First-principles data

| Compound | Case | Method | Remark | Lower limit of log10 of the uptake rate on TiN(100) over that on Si3N4 (150 °C) | Lower limit of log10 of the uptake rate on TiN(100) over that on Si3N4 (250 °C) | Lower limit of log10 of the uptake rate on TiN(100) over that on Si3N4 (350 °C) | Upper limit of log10 of the uptake rate on TiN(100) over that on Si3N4 (150 °C) | Upper limit of log10 of the uptake rate on TiN(100) over that on Si3N4 (250 °C) | Upper limit of log10 of the uptake rate on TiN(100) over that on Si3N4 (350 °C) |
|---|---|---|---|---|---|---|---|---|---|
| bare TiN(100) versus amorphous Si3N4 with 4.3 NH2 and 4.3 NH per nm² | initial uptake of tricarbonyl(trimethylenemethane)ruthenium after the inhibitor trimethoxy(propyl)silane (100 Pa; a layer with a one-molecule gap in each cell wherever it stays), precursor at 10 Pa | transition-state theory on optB88-vdW//r2SCAN+rVV10 (no better than guessing on published processes) | r2SCAN+rVV10 missed its lab check on sticking probabilities; first steps on ideal surfaces, not a film's selectivity; one patch of a glass that a learned potential made; the limits are for a further step that takes 1 s or no time; the slab has a lower form; this approach missed its lab check on selectivity | -0.6 | 1.6 | -0.8 | 11.8 | 11.2 | 9.0 |